DFT results

When the initial uptake of (2,4-dimethylpentadienyl)(ethylcyclopentadienyl)ruthenium after the inhibitor ethanol (100 Pa; a full layer wherever it stays) on clean TiN(100) vs. amorphous Si$_3$N$_4$ (4.3 NH$_2$/nm², 4.3 NH/nm²) (under 10 Pa of precursor) is calculated with transition-state theory on rev-vdW-DF2//r²SCAN+rVV10 (no better than guessing on published processes) (remark: this method missed its lab check on sticking probabilities; first steps on ideal surfaces, not a film's selectivity; one patch of a glass that a learned potential made; the limits are for a further step that takes 1 s or no time; the slab has a lower form; this approach missed its lab check on selectivity; uptake on Si3N4 is rough; uptake on TiN(100) is rough), the lower bound on log₁₀(r_TiN(100)/r_Si$_3$N$_4$) at 150 °C is -68.9 and the upper end of the estimated range of log10 of the TiN(100)-to-Si$_3$N$_4$ uptake rate ratio at 150 °C is -61.6.